First-principles data

| Compound | Space group | Theory | Result |
|---|---|---|---|
| YAl(BO3)2 | R-3 | DFT-LDA | crystallographic density Dx 4.11 g cm⁻³ |
| K3Ag3As2 | No. 166 | r2SCAN+rVV10 | crystallographic density Dx 4.56 g cm⁻³; energy relative to competing phases -31 meV atom⁻¹; cohesive energy Ec 2.72 eV per atom |
| Li3CuO2 | No. 155 | r2SCAN meta-GGA | crystallographic density Dx 3.24 g cm⁻³; energy relative to competing phases 244 meV atom⁻¹ |
| CsCl-type LaCd | No. 221 | DFT (PBE) | crystallographic density Dx 6.82 g cm⁻³; cohesive energy Ec 2.82 eV per atom; electronic density of states at the Fermi level N(EF) 1.40 per eV per atom |